ordered IrSn0.5Ge0.5Se4 (P-1, triclinic) was studied in r²SCAN+D3(BJ) (remark: doubtful: the cell and its end members may not have kept one structure), where its mixing energy relative to IrSnSe4 and IrGeSe4 in the C2/m structure equals 6.301 meV per atom.